Compound; Symmetry; Case; Method; Density of states within about 0.4 eV of the Fermi level [states/eV per atom]
Mg4RhAu2Ag; No. 166; neutral rhodium on the magnesium site (next to 3 Ag, 4 Au, 6 Mg and 1 Rh), supercell of 32 atoms; HSE; 0.313
Sr2Zn4AlGe3; P-4m2; neutral Sr vacancy, 30-atom cell; HSE; 0.210
Ti2Cu; No. 69; -; r2SCAN-L; 0.752
LaYBiTe; No. 160; -; HSE; 0.382
ScTe; No. 194; -; SCAN+rVV10; 0.641
ZrNbSb; Fmmm; -; r2SCAN+SOC; 0.504
CaRu2As2; No. 139; antimony substitutional on arsenic, 1/10 substitution; mBEEF; 0.327
Ca2ScPt7P3; I-4m2; neutral P vacancy (4-fold site), 26-atom cell; GGA-PBEsol; 0.399